Calculated properties

We ran PBEsol on HSE06 geometries on the complex formed by a Ti dopant on a Zr site and a N dopant on an O site (TiZr–NO) in monoclinic ZrO₂ (charge +2, spin 1/2, on the O site with 3 Zr at a mean 2.09 Å, about C1 symmetry, nucleus: Zr with 7 O at 2.02 to 2.29 Å, 3.07 Å from the atom with the most spin) (remark: not checked against measurements; the sign means little, as η is near 1) and found that its ⁹¹Zr quadrupole coupling constant CQ is 28.2 MHz.
We ran PBEsol on HSE06 geometries on the complex formed by a Si dopant on a Hf site and a Ga dopant on a Hf site (SiHf–GaHf) in ZrHfO₄ (space group No. 7) (polar orthorhombic phase, Hf and Zr in alternate (001) planes, charge 0, spin 1/2, about C1 symmetry, nucleus: Zr with 7 O at 2.01 to 2.39 Å, 2.39 Å from the atom with the most spin) (remark: a lower, rearranged state exists) and found that its ⁹¹Zr quadrupole coupling constant CQ is -53.5 MHz and its net spin within the atom's Voronoi cell is -0.003 electrons.